DFT results

HSE06-D3(BJ)//r2SCAN+rVV10 predicts that the etch step (*Si)SiCl3 + Cl(g) → *Si• + SiCl4(g) (Cl• breaking the last Si-Si back bond; once the site has reacted with 2 Cl2) on Si₀.₅Ge₀.₅(100)-(2×1) with its dimer atoms each bearing one Cl (1.22 nm² surface cell) (remark: this method missed its lab check on barriers; includes the strain of a crowded layer; one random arrangement of the alloy; semilocal DFT tends to lower or remove radicals' barriers; without the halogen atom's spin-orbit coupling) has a transition-state energy vs. reactants at infinite separation of 0.30 eV.
TASK on r2SCAN geometries predicts that R3m-phase InGaZnO₄ doped on the Zn site at Hf/(Hf + Zn) = 25 at.% (3.1×10²¹ Hf atoms/cm³) (Ga and Zn on separate crystal planes, periodically arranged neutral dopants, cell fixed to the undoped r2SCAN one, spin-orbit interaction omitted) (remark: not checked against measurements) has an impurity scattering potential for electrons (rms matrix element times cell volume) at q = 1.12 Å⁻¹ and 2.69 eV from the conduction band edge of 26 eV Å³.
r²SCAN predicts that diffusion of the Al vacancy along the coincidence interface of RuAl(110) with Ti(0001) (10:18 coincidence cell, rotation angle 5.3°, Ti strained by -2.2% and -4.2%) (remark: this method missed its lab check; an idealized interface; metastable, as the host can rebuild around the defect; not relaxed in its magnetic state) has a defect segregation energy, E_seg, from the RuAl bulk to the boundary (negative for attraction) of -0.77 eV.
harmonic transition-state theory on optB88-vdW//rev-vdW-DF2 predicts that the surface reaction cyclo[C(CH₂CH₃)(SiH)CHCHCHCH](ads) → EtCp(ads) + SiH(ads) on Si-terminated IrSi(011) (b < a < c setting) (remark: the same calculation in rev-vdW-DF2 missed its lab check on barriers; no saddle, as the path falls straight to the products) has a lg(k_fwd/s⁻¹) at 200 °C of 6.7, a lg(k_fwd/s⁻¹) at 300 °C of 7.8, a lg(k_fwd/s⁻¹) at 400 °C of 8.5 and a log10 of the reverse rate coefficient in s⁻¹ per surface site at 300 °C, for unit coverages of the reacting species of 8.1.